| crystal | space group | theory | result |
|---|---|---|---|
| Mn2DyGe2 | I4/mmm | r2SCAN | quadrupole coupling size (Ge) 43.1 MHz; highest NQR line (Ge) 7.18 MHz |
| V2Co2MgO8 | Pm | r²SCAN+U | quadrupole coupling size (Co) 93.2 MHz; highest NQR line (Co) 19.8 MHz |
| RuCu2GdSr2O8 | P4/mmm | r²SCAN+U | quadrupole coupling size (Gd) 191 MHz; highest NQR line (Gd) 95.6 MHz; field gradient Vzz (Cu) -10.7 ×10²¹ V/m²; field gradient's asymmetry (Cu) 0.00; quadrupole coupling size (Cu) 57.0 MHz; highest NQR line (Cu) 28.5 MHz |
| CaS2 | I4/mcm | r2SCAN | quadrupole coupling size (S) 43.8 MHz; highest NQR line (S) 21.9 MHz |
| UCu2Li2S4 | C2/m | r2SCAN | quadrupole coupling size (Cu) 1.94 MHz; highest NQR line (Cu) 1.11 MHz |
| Sc6CuSe3S2 | C2/m | r2SCAN | quadrupole coupling size (S) 0.290 MHz; highest NQR line (S) 0.161 MHz |
| ScSbSe | P4/nmm | r2SCAN | quadrupole coupling size (Sb) 377 MHz; highest NQR line (Sb) 113 MHz; field gradient Vzz (Se) -2.16 ×10²¹ V/m²; field gradient's asymmetry (Se) 0.00 |
| Gd3CoAl3Ge2 | P-62m | r2SCAN | quadrupole coupling size (Co) 45.1 MHz; highest NQR line (Co) 9.66 MHz; field gradient Vzz (Al) -2.47 ×10²¹ V/m²; field gradient's asymmetry (Al) 0.08; quadrupole coupling size (Al) 8.76 MHz; highest NQR line (Al) 2.63 MHz |
| CaLaAu2Sb2 | P63/mmc | r²SCAN+rVV10 | quadrupole coupling size (La) 23.5 MHz; highest NQR line (La) 5.03 MHz; field gradient Vzz (Sb) -16.7 ×10²¹ V/m²; field gradient's asymmetry (Sb) 0.00; quadrupole coupling size (Sb) 219 MHz; highest NQR line (Sb) 65.8 MHz |
| Ni2TbB2 | C2/c | r2SCAN | quadrupole coupling size (B) 0.811 MHz; highest NQR line (B) 0.427 MHz |
| ScHfIn2 | Cmmm | r2SCAN | quadrupole coupling size (Hf) 1046 MHz; highest NQR line (Hf) 212 MHz; field gradient Vzz (In) -14.1 ×10²¹ V/m²; field gradient's asymmetry (In) 0.07; quadrupole coupling size (In) 264 MHz; highest NQR line (In) 43.9 MHz |
| MoCrRbF6 | C2/c | r²SCAN+U | quadrupole coupling size (Cr) 26.5 MHz; highest NQR line (Cr) 13.4 MHz; field gradient Vzz (Mo) 4.04 ×10²¹ V/m²; field gradient's asymmetry (Mo) 0.34; quadrupole coupling size (Mo) 2.15 MHz; highest NQR line (Mo) 0.632 MHz |
| Rh3K2RbF12 | R-3m | r2SCAN | quadrupole coupling size (K) 2.56 MHz; highest NQR line (K) 1.28 MHz; field gradient Vzz (Rh) -13.0 ×10²¹ V/m²; field gradient's asymmetry (Rh) 0.04 |
| In2MnSbO8 | Cmmm | r²SCAN+U | quadrupole coupling size (In) 76.9 MHz; highest NQR line (In) 12.8 MHz; field gradient Vzz (Sb) 12.3 ×10²¹ V/m²; field gradient's asymmetry (Sb) 0.68; quadrupole coupling size (Sb) 162 MHz; highest NQR line (Sb) 45.1 MHz |
| RhMgRbF6 | Imma | r2SCAN | quadrupole coupling size (Mg) 7.94 MHz; highest NQR line (Mg) 2.38 MHz; field gradient Vzz (Rh) 5.62 ×10²¹ V/m²; field gradient's asymmetry (Rh) 0.20 |
| RhScZnO4 | Imma | r2SCAN | quadrupole coupling size (Sc) 7.17 MHz; highest NQR line (Sc) 1.41 MHz; field gradient Vzz (Rh) -2.53 ×10²¹ V/m²; field gradient's asymmetry (Rh) 0.05 |
| GaIr2LaGe | P4/nmm | r2SCAN | quadrupole coupling size (Ga) 12.1 MHz; highest NQR line (Ga) 6.07 MHz; field gradient Vzz (Ge) -4.24 ×10²¹ V/m²; field gradient's asymmetry (Ge) 0.00; quadrupole coupling size (Ge) 20.1 MHz; highest NQR line (Ge) 3.35 MHz |
| InHfSc3 | P2_1/m | r2SCAN | quadrupole coupling size (In) 8.25 MHz; highest NQR line (In) 1.31 MHz |
| CuNiLa3 | C2/m | r2SCAN | quadrupole coupling size (Cu) 28.4 MHz; highest NQR line (Cu) 14.2 MHz |
| CaSr4O5 | I4/m | r2SCAN | quadrupole coupling size (Ca) 1.75 MHz; highest NQR line (Ca) 0.375 MHz |
| ZnAu5Sb | P4/mmm | r2SCAN | quadrupole coupling size (Sb) 98.2 MHz; highest NQR line (Sb) 29.5 MHz |
| RuNiCr | P2_1/m | r2SCAN | quadrupole coupling size (Ni) 6.40 MHz; highest NQR line (Ni) 3.22 MHz; field gradient Vzz (Ru) 1.87 ×10²¹ V/m²; field gradient's asymmetry (Ru) 0.19; quadrupole coupling size (Ru) 20.8 MHz; highest NQR line (Ru) 6.20 MHz |
| CaB2H8 | P4_2/m | r2SCAN | quadrupole coupling size (B) 0.147 MHz; highest NQR line (B) 0.074 MHz |
| Na3K2CsCl6 | C2/m | r²SCAN+rVV10 | quadrupole coupling size (K) 2.16 MHz; highest NQR line (K) 1.10 MHz |